Task: estimate the r²SCAN+rVV10 result for F-containing a-HfO<sub>2</sub> with 3.3 HF/nm² adsorbed (rearranged structure) (in-plane supercell area: 1.20 nm2) (remark: a rebuilt layer, which a real surface needn't reach; one patch of a glass that a learned potential made).
Answer: vacuum level shift relative to the unmodified surface, referenced to the electrostatic potential deep in the slab -0.44 eV

Task: estimate the r²SCAN+rVV10 result for Si(111), with one H on each top Si atom, after replacing 0.9 H per nm² by Cl (1.15 nm² cell) (remark: this method missed its lab check on level shifts).
Answer: vacuum level shift relative to the unmodified surface, referenced to the electrostatic potential deep in the slab 0.21 eV